First-principles data

NaLaRuH6 in F-43m by DFT-LDA → average high-frequency dielectric constant 5.543, directionally averaged long-wavelength refractive index 2.354, optical birefringence (extraordinary minus ordinary) 0.000
ZnRuAs in P-62m by N12-SX → N(E) within ~0.2 eV of E_F 0.235 states/eV per atom
CaMgS2 in #63 by GGA-PBEsol → formation energy per atom -1.76 eV atom⁻¹
Ti4Mo in #87 by r²SCAN → N(E) within ~0.2 eV of E_F 1.493 states/eV per atom, direction-averaged Drude plasma frequency 3.997 eV, in-plane Drude plasma frequency 3.488 eV, c-axis Drude plasma frequency 4.857 eV, product of resistivity and electron mean free path, averaged over directions 8.287 10⁻¹⁶ Ω m², (ρλ)_ab 11.33 10⁻¹⁶ Ω m²
ordered Ba0.5Sr0.5AgTeF in #99 by r²SCAN → formation energy per atom -2.17 eV atom⁻¹
Sr2IrZn in #160 by optB86b-vdW → calculated VBM–CBM gap 0.00 eV
Pd7In in #139, uniaxial ε_[100] = +3%, ε_⊥ = 0 by rev-vdW-DF2 → calculated VBM–CBM gap 0.00 eV
CaTi2Se5 in #5 by r²SCAN → N(E) within ~0.4 eV of E_F 0.176 states/eV per atom
Sc2ZrS4 in #65 by r2SCAN-L → formation energy per atom -2.02 eV atom⁻¹
LiBC4P4 in #215 by HSE (remark: without LO-TO splitting) → highest-frequency Γ mode without LO–TO splitting 1530 cm⁻¹
Al2InB2As5 in #8 by GGA-PBEsol → Hill shear modulus 50.93 GPa, VRH-averaged elastic modulus E 127.3 GPa, maximum zone-centre vibrational frequency of the computational cell 600.6 cm⁻¹, E_mix (ref. Al3B2As5 and In3B2As5, both Imm2) 5.239 meV/atom, VRH Poisson's ratio 0.250, empirically estimated Vickers hardness 7.691 GPa
Rb5NaO2Te in #123 by HSE → formation energy per atom -0.98 eV atom⁻¹